Computed values

When monoclinic Sr4AgAuO4F2 in C2/m is calculated with HSE06 hybrid DFT, the mean distance from Sr to its 3 nearest neighbours is 2.368 Å.